DFT results

1. monoclinic PtTiSe4 (C2/m, monoclinic), sheet, number of layers: 2: r²SCAN+D3(BJ) cleavage energy 0.47 J/m²
2. Cs2TeCl4Br2 (I4/mmm), (100) surface, 11.3 Å film: r2SCAN electron affinity 3.86 eV
3. tetragonal Mo5W2Ta (I4/mmm, tetragonal), neutral molybdenum antisite on the tungsten site, 32 atoms per supercell: r²SCAN+SOC density of states within about 0.4 eV of the Fermi level 0.456 states/eV per atom
4. cubic CdPd3 (Pm-3m, cubic): PBEsol+DMFT largest lasting moment of a d shell in the paramagnet 0.045 μB, largest instantaneous moment of a d shell 0.556 μB, mass enhancement of the quasiparticles 1.067
5. monoclinic ordered In0.25Ga0.75Se (Cm, monoclinic): r²SCAN+D3(BJ) energy of formation -0.66 eV per atom
6. tetragonal HfSiO4 (hafnium(IV) silicate) (I41/amd, tetragonal), substitutional silver on the silicon site, site fraction 1/6: PBEsol calculated widest gap near the Fermi level 3.464 eV, calculated gap between filled and empty levels 0.319 eV [measured: undoped HfSiO4 (amorphous): band gap 6.0 eV]
7. hexagonal ordered TaW0.5Mo0.5Se4 (P-6m2, hexagonal), neutral molybdenum antisite on the selenium site (site 2 of 4), 36 atoms per supercell: HSE06 density of states within about 0.4 eV of the Fermi level 0.367 states/eV per atom
8. PtCaH4, (001) film, thickness: approx. 10 Å, indexing: ordered cell, substitution: F for outermost H: HSE06 calculated band gap 2.51 eV
9. La2Y3ScTe6 (P-1): r²SCAN+D3(BJ) density of states within about 0.4 eV of the Fermi level 0.665 states/eV per atom
10. rhombohedral In4Rh3 (R-3m, rhombohedral), (0001)-oriented surface, t_film = 21.7 Å: HSE06 density of states within about 0.2 eV of the Fermi level 0.385 states/eV per atom
11. monoclinic ZnGePAs (Cc, monoclinic), (010)-oriented surface, t_film = 11.8 Å: PBEsol surface energy 0.77 J/m²
12. rhombohedral Al4Co2Rh (R-3m, rhombohedral), (11-20)-oriented surface, t_film = 10.2 Å: HSE12 density of states within about 0.2 eV of the Fermi level 0.379 states/eV per atom